Crystal, Space group, Functional, Incompressibility [GPa]
Li3Lu2ScS6, P-31m, PBEsol, 53